DFT results

At the PBEsol+D3(BJ) level, PbK2SSe (space group P-1) shows a calculated widest gap near the Fermi level of 1.123 eV and a calculated gap between filled and empty levels of 1.123 eV.

According to r²SCAN+D3(BJ), the point defect N_O (site 6 of 8) in Ti2HfGeO8 (space group Pmm2) (1 in 32) has a calculated widest gap near the Fermi level of 2.090 eV and a calculated gap between filled and empty levels of 2.090 eV.

According to DFT-HSE06, the point defect V_O[0] (2-fold site) in a sheet of CuSO4 (24-atom cell) (remark: doubtful) has a calculated widest gap near the Fermi level of 2.721 eV.

At the DFT-HSE06 level, ZnCd2SSe2 (space group P3m1) shows a calculated widest gap near the Fermi level of 1.607 eV and a calculated gap between filled and empty levels of 1.607 eV.

According to DFT-HSE06, the point defect V_P[0] (site 6 of 6) in Ga4InBP6 (space group P1) (24-atom cell) has a calculated widest gap near the Fermi level of 0.574 eV and a calculated gap between filled and empty levels of 0.000 eV.

At the DD-r²SCANH level, a neutral Mg-on-Nb antisite (site 2 of 2) in MgZrNb2O8 (space group C2) (24-atom cell) shows a calculated widest gap near the Fermi level of 2.305 eV, a calculated gap between filled and empty levels of 0.100 eV, a net spin moment of the cell of 3 μB and a largest spin moment on one atom of 0.823 μB.

According to TASK, AlGaS3 (space group Cmc21) has a calculated widest gap near the Fermi level of 3.687 eV and a calculated gap between filled and empty levels of 3.687 eV.

At the DFT-HSE06 level, In4GaAl3P8 (space group Pm) shows a calculated widest gap near the Fermi level of 1.907 eV and a calculated gap between filled and empty levels of 1.907 eV.

According to M11, S substituting for Br in Sr3AsClBr2 (space group P4/mmm) (1 in 8) (remark: doubtful: the k-mesh, or the interpolation on it, may be too coarse) has a calculated widest gap near the Fermi level of 3.513 eV, a net spin moment of the cell of 1 μB and a largest spin moment on one atom of 0.116 μB.

At the DFT-HSE06 level, the point defect V_Sc[0] (site 3 of 4) in ordered Sc0.625Al0.375N (space group P4mm) (32-atom cell) shows a calculated widest gap near the Fermi level of 0.556 eV and a calculated gap between filled and empty levels of 0.000 eV.

According to r²SCAN+rVV10, monoclinic TaLaO4 has a calculated widest gap near the Fermi level of 3.963 eV and a calculated gap between filled and empty levels of 3.963 eV.

At the DFT-PBEsol level, Zr substituting for Sc in ScO2 (space group C2/m) (1 in 8) shows a calculated widest gap near the Fermi level of 1.375 eV and a calculated gap between filled and empty levels of 0.000 eV.

According to r²SCANh, the point defect Zn_Cd[0] (site 2 of 2) in ordered Cd0.5Zn0.5S (space group Pmm2) (24-atom cell) has a calculated widest gap near the Fermi level of 2.531 eV and a calculated gap between filled and empty levels of 2.531 eV.

At the RS-DDH level, a neutral Bi vacancy in MoBiF6 (space group R-3) (32-atom cell) (remark: doubtful) shows a calculated widest gap near the Fermi level of 3.580 eV.

At the DFT (LDA) level, ordered Cd0.75Zn0.25S0.5Te0.5 (space group Pm) shows a calculated widest gap near the Fermi level of 0.435 eV and a calculated gap between filled and empty levels of 0.435 eV.

At the r²SCAN+D3(BJ) level, cation-ordered rock-salt NbLi3O4 shows a calculated widest gap near the Fermi level of 4.463 eV and a calculated gap between filled and empty levels of 4.463 eV.